First-principles data

With HSE03, we obtain for CsAuF4 (P4/mmm) a calculated bandgap energy of 0.00 eV.